Compound  Space group  Case  Theory  Remark  Result
ordered Si₀.₅Sn₀.₅  P6₃/mmc  -  DFT (PBE)  -  DOS within ~0.2 eV of EF 0.540 states/eV per atom; Fermi-surface average of vF 10.30 10⁵ m/s; polycrystalline shear modulus in the Voigt-Reuss-Hill approximation 22.63 GPa; Hill Young's modulus EH 60.16 GPa; elastic stiffness c11 76.12 GPa; elastic stiffness c12 39.26 GPa
B2 RuAl  Pm-3m  -  DFT-LDA  -  DOS within ~0.2 eV of EF 0.768 states/eV per atom; Fermi-surface average of vF 5.724 10⁵ m/s; energy relative to the P213 phase -173.3 meV per atom
CsCl-type CeMg  -  -  DFT-LDA  doubtful  DOS within ~0.2 eV of EF 3.515 states/eV per atom; spin polarization ratio near the Fermi energy 63.09 %
ordered HfSe₀.₅Te₁.₅  P3m1  -  PBE+D3(BJ)  -  DOS within ~0.2 eV of EF 0.289 states/eV per atom
Co6PdGaN2  P4/mmm  +3% shear strain between [110] and [001]  DFT (PBEsol)  -  DOS within ~0.2 eV of EF 1.102 states/eV per atom; spin polarization ratio near the Fermi energy -52.71 %; highest spin magnetic moment among all atomic sites 1.397 Bohr magnetons; E_strain 2.239 meV per atom; stress in shear 2.312 GPa
Zn₃PSb  Pmm2  -  PBE+D3  -  DOS within ~0.2 eV of EF 0.169 states/eV per atom
Pt2NiCuAl5  P3m1  at 4.5 GPa  PW91  -  DOS within ~0.2 eV of EF 0.476 states/eV per atom
MnPtCo2Ni4  Pmm2  on the lattice of MnFeCo2Ni4  DFT (PBEsol)  -  DOS within ~0.2 eV of EF 1.519 states/eV per atom; spin polarization ratio near the Fermi energy -1.54 %; highest spin magnetic moment among all atomic sites 2.146 Bohr magnetons